* Ca3Mn3SnGe2 [P4/nmm, No. 129]: GGA-PBE volume 22.2 Å³/atom
* LaCoNiP2 [I-4m2]: r²SCAN density 6.56 g/cm³, energy above competing phases 10 meV/atom, cohesive energy 5.05 eV/atom, states at Fermi level 0.42 per eV per atom
* Ca2Ir2Ge [C2/c, No. 15], non-spin-polarized: r²SCAN volume 20.8 Å³/atom
* KLiZrF6 [Cmcm, No. 63]: r²SCAN net moment 0.00 μB/atom
* Y2FeOs3 [R-3m, No. 166]: r²SCAN largest atomic moment 2.77 μB, magnetisation 0.26 T, size of the spin polarisation at Fermi level 34 %, lead of parallel spins over the best other order 63 meV per magnetic atom
* B1 barium monotelluride: r²SCAN density 4.99 g/cm³, cohesive energy 4.27 eV/atom; vs observed: density 5.13 g/cm³ (298 K), cohesive energy 3.66 eV per atom (heats of formation)
* YFe5Pt4 [Cmmm, No. 65]: r²SCAN largest atomic moment 3.17 μB, magnetisation 1.27 T, size of the spin polarisation at Fermi level 59 %, lead of parallel spins over the best other order 73 meV per magnetic atom
* Ba2Fe6O11 [R3, No. 146]: PBE+U largest atomic moment 3.86 μB, magnetisation 0.00 T, lead of parallel spins over the best other order -357 meV per magnetic atom